First-principles data

rhombohedral antimony telluride, interstitial Mo
functional: HSE06
remark: this charge state isn't settled
d_NN(Mo–Sb) at q = +2: 2.75 angstrom
d_NN(Mo–Te) at q = 0: 2.45 angstrom